Simulation summary

Crystal  Space group  System  Method  Mean nearest-neighbour (NN) spacing [Å]  Shortest N–X distance (X in the first shell) [Å]  Largest N–ligand distance in the first coordination shell [Å]
Ge5SiN8  F-43m  +3% biaxial strain in the (111) plane, other dimensions held  DFT-PBE  1.935  1.835  2.073